Task: estimate the PET-OMat-S+D3(BJ) (machine-learned potential) result for GaIn7P5As3 [P3m1, No. 156].
Answer: elastic stiffness constant C44 24.64 GPa, VRH Poisson's ratio 0.294, Vickers hardness (empirical model) 4.418 GPa, polycrystalline longitudinal elastic wave velocity vl 4.479 km/s, polycrystalline transverse sound velocity 2.417 km/s and elastic-constant Debye temperature TD 271.2 K